r²SCAN run on Ga1 La6 Ru2 (space group C2/m, #12) finished: interband part of Im ε(ω) at a photon energy of 0.5 eV = 93, interband part of Im ε(ω) at a photon energy of 0.75 eV = 49, interband part of Im ε(ω) at a photon energy of 1 eV = 35, interband part of Im ε(ω) at a photon energy of 1.25 eV = 27, interband part of Im ε(ω) at a photon energy of 1.5 eV = 26, interband part of Im ε(ω) at a photon energy of 2 eV = 25
r2SCAN+U run on O11 Si4 V2 (space group P-1, #2) finished: elastic constant C45 = 0.5 GPa, elastic constant C46 = -1.4 GPa, elastic constant C56 = -7.7 GPa
r2SCAN+rVV10 run on Al1 K6 Sb3 (space group P2_1/m, #11) finished: number of 3p electrons per potassium atom in filled states = 6.0, potassium 3p band centre (filled states only, valence band top at zero) = -15.07 eV, number of 3p electrons per aluminum atom in filled states = 2.1, number of 5s electrons per antimony atom in filled states = 1.7, antimony 5s band centre (filled states only, valence band top at zero) = -8.34 eV, number of 5p electrons per antimony atom in filled states = 4.5
r²SCAN run on calcium sulfite hemihydrate (Ca2(SO3)2·H2O) finished: Vzz at the Ca nucleus = 1.46 ×10²¹ V/m², ηQ(Ca) = 0.57, modulus of the calcium nuclear quadrupole coupling e²Qq/h = 1.44 MHz, highest-frequency Ca NQR line = 0.298 MHz, Vzz at the H nucleus = 3.50 ×10²¹ V/m², ηQ(H) = 0.12
r²SCAN run on Hf1 Pd1 Zn1 Zr1 (space group P4mm, #99) finished: total magnetic moment per atom = 0.0 μ_B/atom
r²SCAN run on Cu2 F8 Li1 Na1 (space group I422, #97) finished: number of 3d electrons per copper atom in filled states = 8.8, copper 3d band centre (filled states only, valence band top at zero) = -2.14 eV, number of 2p electrons per fluorine atom in filled states = 5.6, fluorine 2p band centre (filled states only, valence band top at zero) = -2.22 eV
r²SCAN run on Ca6 Pd1 Rh2 (space group Immm, #71) finished: mean Bader atomic volume of calcium = 17.9 Å^3, mean Bader atomic volume of rhodium = 42.4 Å^3, mean Bader atomic volume of palladium = 48.8 Å^3
r2SCAN+U run on Cr1 O6 W1 Y1 (space group P-31c, #163) finished: elastic shear modulus = 75.6 GPa, elastic modulus = 197 GPa, Poisson ratio = 0.30, mass per unit volume = 6.38 g/cc, bulk modulus of elasticity = 161 GPa, universal anisotropic index = 0.46